Calculated properties

| Formula | Symmetry | Case | Theory | Remark | Result |
|---|---|---|---|---|---|
| CoSi2 | - | B step edge (close-packed, triangular microfacet) on the (111) face, CaF2 type, unreconstructed, intact Si-Co-Si terrace layer, step height 1 layer, vicinal plane (221), terrace width 10.8 Å, 3rd lowest-energy edge (PBEsol, midpoint μ), min. CN = 4 at Co, ΔN_Si = −1 per period vs. bulk + terraces | RPBE on rescaled PBEsol geometries | the same calculation in r2SCAN+rVV10 missed its lab check | ledge energy per edge period with μ at the mean of its pure-element bounds 1177 meV; ledge energy per unit length at the centre of the chemical potential window set by the pure elements 309.0 meV/Å; E_step per period (Co-rich, μ_Co = μ of pure Co) 859 meV; E_step per period (Si-rich, μ_Si = μ of pure Si) 1495 meV |
| NiSi2 | - | B step edge (close-packed, triangular microfacet) on the (111) face, fluorite structure, unreconstructed, terrace ending in a whole Si-Ni-Si layer, one layer high, from the vicinal (553) surface with terraces 14.3 Å wide, second lowest-energy edge termination in PBEsol at midway chemical potentials, whose least coordinated atom is Ni with 4 neighbours, with 1 fewer Si atom per period than the crystal and its terraces would have | LDA on rescaled PBEsol geometries | the same calculation in r2SCAN+rVV10 missed its lab check | ledge energy per edge period with μ at the mean of its pure-element bounds 915 meV; ledge energy per unit length at the centre of the chemical potential window set by the pure elements 241.4 meV/Å; E_step per period (Ni-rich, μ_Ni = μ of pure Ni) 570 meV; E_step per period (Si-rich, μ_Si = μ of pure Si) 1260 meV |
| RuAl | #221 | [1-10]-oriented step edge on the (110) face, unreconstructed single-layer step, vicinal (3 3 -1) surface, terrace width 8.9 Å, most stable edge termination in PBEsol at mid-range chemical potentials, lowest-coordinated atom 7-fold Al, excess of 0.5 Al atoms per period relative to bulk plus terraces | RPBE on rescaled PBEsol geometries | the same calculation in r2SCAN+rVV10 missed its lab check; not converged with the slab's thickness or the k-mesh | ledge energy per edge period with μ at the mean of its pure-element bounds 172 meV; ledge energy per unit length at the centre of the chemical potential window set by the pure elements 40.3 meV/Å; E_step per period (Ru-rich, μ_Ru = μ of pure Ru) 487 meV; E_step per period (Al-rich, μ_Al = μ of pure Al) -143 meV |
| MoSi2 | - | [3-31]-oriented step edge on the (110) face, C11b structure, unreconstructed, one layer high, from the vicinal (4 3 -3) surface with terraces 7.9 Å wide | LDA on rescaled PBEsol geometries | the same calculation in r2SCAN+rVV10 missed its lab check | step energy per repeat unit along the edge 1146 meV; step line energy 147.0 meV/Å |